{"compound": "gaseous WF3(OH)⁺", "system": "doublet, cation of: trifluoro(hydroxo)tungsten", "method": "ωB97X-D3(BJ)", "W–F distance (center to ligand) [Å]": 1.801, "distance between the tungsten and oxygen atoms [Å]": 1.790, "minimum bond angle θ(F–W–F) [degrees]": 99, "maximum F–W–F valence angle [degrees]": 129, "minimum bond angle θ(F–W–O) [degrees]": 101, "largest ∠F–W–O [degrees]": 132}
{"compound": "amorphous In-Ga-Zn-O (In:Ga:Zn = 1:1:4)", "system": "Zn atom (bonded to 4 O at 1.88 to 2.08 Å), no defects, quench #4", "method": "DFT-r2SCAN", "remark": "such values missed their lab check; a learned potential made the glass", "⁶⁷Zn quadrupolar coupling constant C_Q [MHz]": 32.8, "η (EFG)": 0.84}
{"compound": "gaseous YFCl2", "system": "name: dichlorofluoroyttrium", "method": "r2SCAN-D4//ωB97X-D3(BJ)", "remark": "not checked against measurements", "IP_vert [eV]": 10.89, "adiabatic ionization energy (AIE) [eV]": 10.24, "EA_vert [eV]": 1.31, "adiabatic electron affinity (EA_a) [eV]": 1.40, "negative-ion vertical detachment energy [eV]": 1.57}
{"compound": "beta-Si3N4", "system": "Ge_N, charge +2, spin 1/2, on the N site with 3 Si at a mean 1.73 Å, about C1 symmetry, nucleus: Si with 3 N at 1.70 to 1.71 Å and 1 Ge at 2.23 Å, 2.23 Å from the atom with the most spin", "method": "r2SCAN on HSE06 geometries", "remark": "this charge is never the stable one; the isotropic part lacks core polarization", "A_iso(²⁹Si) [MHz]": -12.5, "²⁹Si anisotropic hyperfine parameter b (with A∥ = a + 2b) [MHz]": -3.80}
{"compound": "gas-phase reaction Cu(Me-amd) → CuH + CH3NC(CH3)NCH2", "system": "Me-amd: N,N'-dimethylacetamidinate", "method": "optB88-vdW//PBE0-D3(BJ)", "remark": "not checked against measurements", "ΔrH(298 K) [kJ/mol]": 135.1}
{"compound": "amorphous SiO2 with 4.1 OH per nm²", "system": "O atom (in a molecule with no bond to the surface; bonded to H and C; accepting an H bond from O, donating an H bond to O) of intact adsorbed EtOH, coverage 0.69 per nm²", "method": "r2SCAN ΔSCF on r2SCAN+rVV10 geometries", "remark": "not checked against measurements; one small patch, and a learned potential made the glass; the surface is metastable, as it has a lower form", "core-level O 1s binding-energy shift (relative to O bonded to H and C in gaseous EtOH) [eV]": -0.20, "initial-state part of the O 1s shift (relative to O bonded to H and C in gaseous EtOH) [eV]": 1.01, "final-state (screening) part of the O 1s shift (relative to O bonded to H and C in gaseous EtOH) [eV]": -1.21}
{"compound": "gas-phase dissociative attachment (e + Rh(CO)2(NO) → CO + Rh(CO)(NO)⁻)", "method": "r2SCAN-D4//ωB97X-D3(BJ)", "remark": "not checked against measurements", "thermochemical threshold Eth(0 K) [eV]": 0.05}
{"compound": "gas-phase ion-pair formation e⁻ + GaMe2(OMe) → GaMe2⁺ + OCH3⁻ + e⁻", "method": "CCSD(T)//ωB97X-D3(BJ)", "remark": "not checked against measurements", "thermochemical threshold Eth(0 K) [eV]": 8.63}
{"compound": "AlN(0001) with 75% NH2 and 25% NH3 on the top-layer Al sites", "system": "surface N atom (bonded to 2 H and Al; accepting 3 H bonds from N, donating 2 H bonds to N; level with the surface's top heavy atom; one of 9 alike)", "method": "r2SCAN+rVV10", "remark": "the slab has an unscreened polarization field", "r(N-H) [Å]": 1.01, "r(N-Al) [Å]": 1.85, "length of the shortest hydrogen bond accepted from N (H to acceptor) [Å]": 1.99, "shortest H···N distance as hydrogen-bond donor [Å]": 2.28}
{"compound": "ZrO2 with the monoclinic P21/c structure and 37.5% cationic substitution by Ti", "system": "zero external stress, random alloy modelled by one Zr20Ti12O64 SQS", "method": "DFT-r2SCAN", "remark": "not checked against measurements", "pseudocubic lattice parameter, shortest axis [Å]": 5.043, "second-longest pseudocubic lattice parameter [Å]": 5.073, "longest edge of the pseudocubic cell [Å]": 5.296}
{"compound": "one extra H2O molecule (intact or dissociated into two OH groups) in amorphous In-Ga-Zn-O (In:Ga:Zn = 3:2:1)", "method": "HSE06 (relaxed in HSE06)", "remark": "a learned potential made the glass; not checked against measurements, and a related check on crystals missed", "standard deviation over sites beside voids of the energy as two hydroxyls less that as the whole molecule [eV]": 0.38}
{"compound": "gaseous GeCl2(OMe2)", "system": "name: dichloro(dimethyl ether)germanium", "method": "B2GP-PLYP-D3(BJ)//ωB97X-D3(BJ)", "remark": "not checked against measurements", "IP_vert [eV]": 9.33, "adiabatic ionization energy (AIE) [eV]": 8.60, "adiabatic electron affinity for forming the anion as weakly bound fragments [eV]": 0.97, "vertical detachment energy of the anion (weakly bound fragments) [eV]": 1.84}
{"compound": "aqueous cleavage of the Si-O bond of Si(C2H5)(OH)2-OSiH3 (a cluster model of a low-k film or a silane's monolayer) by water (helped by H3PO4)", "system": "3 extra explicit H2O, [etchant] = 1 M, associative alternative to the lowest pathway found", "method": "PBE0-D3(BJ)/SMD//B3LYP-D4", "remark": "this method missed its lab check", "Gibbs energy of activation at 25 °C taken as the largest increase from the reactants or any preceding minimum [kJ/mol]": 99.0}
{"compound": "GaN in the flat-layer P6_3/mmc-type hexagonal structure (planarity imposed), 25% of cation sites occupied by Sc", "system": "epitaxially strained to the (0001) plane of the wurtzite phase at +3% biaxial strain, single Ga36Sc12N48 SQS", "method": "DFT-PBEsol", "remark": "not checked against measurements", "film energy relative to the wurtzite-type film [meV per formula unit]": 219.6}
{"compound": "protolytic equilibrium [Ta(H3SiO4)(OH)4(H2O)] ⇌ [TaO(H3SiO4)(OH)3(H2O)]⁻ + H⁺ in aqueous medium", "system": "ligand, in any protonation state: silicate", "method": "ωB97M-V/SMD//B3LYP-D4 with 12 explicit outer waters", "remark": "this method missed its lab check; the method's mean absolute error on like measurements is 1.6 log units", "ionisation constant pKa at 25 °C": 7.3, "standard molar Gibbs energy of reaction at 25 °C [kJ/mol]": 41.9}
{"compound": "gas-phase DEA channel CH2=CHCN + e⁻ → CH2CCN⁻ + H", "system": "parent molecule: acrylonitrile", "method": "PBE0-D3(BJ)//ωB97X-D3(BJ)", "remark": "not checked against measurements", "thermochemical threshold Eth(0 K) [eV]": 2.46}
{"compound": "the reaction Ta(CH3)3Cl2* → Ta(CH3)3Cl* + Cl* on N-terminated ε-TaN(10-11)", "method": "r2SCAN+rVV10//rev-vdW-DF2", "remark": "the same calculation in rev-vdW-DF2 missed its lab check; it probably has a faster way to split", "barrier height from the adsorbed reactant to the transition state [eV]": 0.23, "transition-state energy relative to the gas-phase reactant [eV]": -3.57}
{"compound": "the gas-phase reaction ZrCp(NMe2)3 + H2O → ZrCp(NMe2)2(OH) + HNMe2", "method": "PBE0-D3(BJ)", "size of the imaginary frequency along the reaction coordinate at the transition state [cm⁻¹]": 71, "d(O-H) of the breaking bond in the transition state [Å]": 1.055, "d(Zr-N) of the breaking bond in the transition state [Å]": 2.211, "N-H distance of the forming bond at the TS [Å]": 1.518, "Zr-O distance of the forming bond at the TS [Å]": 2.454}
{"compound": "fcc Cu", "system": "diffusion of Cu-site Pt via Cu vacancies, path: the lowest for long-range travel", "method": "DFT-PBEsol", "migration energy barrier [eV]": 1.19}
{"compound": "WO2I2 adsorbed on the Si-terminated (112) surface of tetragonal WSi2", "method": "r2SCAN+rVV10//rev-vdW-DF2", "remark": "the same calculation in rev-vdW-DF2 missed its lab check on binding energies; the surface itself rearranges; some starts fell apart, so it may be short-lived", "ΔG_ads (harmonic approximation, 200 °C, 10 Pa) [eV]": -2.01, "ΔG_ads (harmonic approximation, 300 °C, 10 Pa) [eV]": -1.71, "ΔG_ads (harmonic approximation, 400 °C, 10 Pa) [eV]": -1.42}
{"compound": "gas-phase Cl-loss channel [PdCl2]⁺ → [PdCl]⁺ + Cl", "method": "ωB97M-V//ωB97X-D3(BJ)", "remark": "not checked against measurements", "dissociation energy (T = 0 K) [eV]": 1.27}
{"compound": "the reaction N(CH3)2* + H2O* → HN(CH3)2* + OH* on Mo(110)", "method": "harmonic transition-state theory on optB88-vdW//rev-vdW-DF2", "remark": "the same calculation in rev-vdW-DF2 missed its lab check on barriers", "log10 of the forward rate constant in site⁻¹ s⁻¹ at 200 °C and unit coverages": 7.8, "log10 of the forward rate constant in site⁻¹ s⁻¹ at 300 °C and unit coverages": 8.6, "log10 of the forward rate constant in site⁻¹ s⁻¹ at 400 °C and unit coverages": 9.1, "common logarithm of the rate constant of the back reaction in s⁻¹ per site, at 300 °C and unit coverages": 3.7}
{"compound": "gaseous AlH2", "system": "name: aluminium dihydride", "method": "ωB97M-V//ωB97X-D3(BJ)", "adiabatic ionization energy (AIE) [eV]": 6.96}
{"compound": "aqueous-phase oxidation, with HO2⁻ as the oxidant, of the silicon–germanium bond in the Si(OSiH3)3-GeH3 cluster used to model SiGe under its native oxide", "system": "stepwise oxidative pathway, 1 M etchant, 3 added explicit waters", "method": "ωB97M-V/C-PCM//B3LYP-D4", "remark": "this method missed its lab check; ωB97M-V's barriers for Ge and SiGe are far above those from measured etch rates", "Gibbs energy of activation at 25 °C taken as the largest increase from the reactants or any preceding minimum [kJ/mol]": 35.1, "log10 k (Eyring, per bond, k in s⁻¹, 25 °C, 1 M etchant)": 6.7}
{"compound": "interstitial carbon impurity at the asymmetric Σ75 (3 -4 0)/(2 -11 10) grain boundary with 52.2° misorientation in NiAl (CsCl structure)", "system": "108 sites prescreened with a machine-learned potential, this one at rank 35 from the most stable, 0.81 solute atoms per square nanometre", "method": "DFT-PBEsol", "remark": "not checked against measurements; may depend on the cell's size", "segregation energy E_seg referenced to the lowest-energy site in bulk NiAl (negative = favorable) [eV]": -1.20}
{"compound": "rs-AlN with 16.7 cation% In", "system": "zero external stress, random alloy modelled by one Al40In8N48 SQS", "method": "r2SCAN+rVV10", "remark": "this method missed its lab check", "energy difference from the wurtzite phase, E − E_wurtzite [meV per formula unit]": 422.7}
{"compound": "Ba", "space_group": "#225", "system": "at the r2SCAN equilibrium geometry", "method": "r2SCAN + SOC", "remark": "the lattice has imaginary phonons at 295 K in one or more functionals", "ρ₀λ figure of merit in the constant-mean-free-path approximation [×10⁻¹⁶ Ω m²]": 40.4}
{"compound": "amorphous InGaZnO4 cooled from the melt at 3 K/ps", "system": "O atom (bonded to 1 In and 3 Zn; 3.65 Å from the defect) at interstitial H (charge +1; as a hydroxyl; nearest metals Ga at 2.5 Å, Zn at 2.7 Å, Zn at 2.7 Å, In at 2.8 Å and Zn at 2.8 Å)", "method": "DFT-r2SCAN", "remark": "not checked against measurements; a learned potential made the glass; without the cell's charged background, about 0.2 eV higher per unit of positive charge; with the core hole its sign may differ", "O 1s BE shift (initial state only) vs. mean O BE of the defect-free film [eV]": -0.35, "O 1s BE shift (initial state only, same atom, defective minus pristine) [eV]": 0.03}
{"compound": "(10-14) twin interface in MoP (WC type)", "method": "DFT-r2SCAN", "remark": "not checked against measurements; a lower structure may exist", "W_sep (work of separation) [J/m^2]": 3.43}
{"compound": "HF-assisted hydrolysis of the Si-Cl bond of Si(SiH3)3-Cl (cluster model of halogen-etched Si) in water", "system": "with 3 extra explicit water molecules and 1 M etchant, via an associative route", "method": "ωB97M-V/SMD//B3LYP-D4", "remark": "this method missed its lab check", "free energy of the pre-reaction complex with respect to the isolated reactants at 25 °C [kJ/mol]": 27.5, "Gibbs free energy of the intermediate (adduct) relative to the separated reactants at 25 °C [kJ/mol]": 28.9, "free-energy change from the separated reactants to the second transition state (Si–Cl bond scission accompanied by hydrogen transfer) at 25 °C [kJ/mol]": 32.8, "free energy of the product complex with respect to the isolated reactants at 25 °C [kJ/mol]": 23.9}
{"compound": "abstraction reaction Zn(CH3)2 + CH3 → Zn(CH2)(CH3) + CH4 in the gas phase", "method": "CCSD(T)//ωB97X-D3(BJ)", "remark": "the same calculation in ωB97M-V missed its lab check on activation energies; its basis overbinds saddles with such heavy atoms, so the barrier is probably too low", "ΔH‡(298 K) relative to separated reactants on the doublet surface [kJ/mol]": 52.4}
{"compound": "beta-Ga2O3 (C2/m) containing 1.6×10²¹ cerium atoms per cubic centimeter in place of 4.17% of its gallium atoms", "system": "periodic array of neutral dopants, site beside 6 O, at the undoped r2SCAN lattice, a competing form, moved to the site beside 4 O, site symmetry m", "method": "DFT-r2SCAN", "remark": "not checked against measurements", "energy relative to the preferred form with site symmetry m [eV]": 0.64, "average first-shell distance around cerium [Å]": 2.134, "minimum nearest-neighbour distance of Ce [Å]": 2.111, "max. Ce NN distance [Å]": 2.167, "off-site displacement of the cerium atom [Å]": 0.02, "net magnetic moment per dopant [μ_B]": 0.82}